With r2SCAN+rVV10, we obtain for BaSrFe2O5 [I222] a formation energy from the elements of -2.3 eV/atom.
With DFT (r2SCAN), we obtain for LiAcTc2O6 [R-3] a formation energy from the elements of -2.3 eV/atom.
Calculations on Mn2MoCl7 [P1] with r2SCAN+rVV10 yield a formation energy from the elements of -1.5 eV/atom.
With r2SCAN+rVV10, we obtain for MgSnSeBr2 [Cmcm] a formation energy from the elements of -1.2 eV/atom.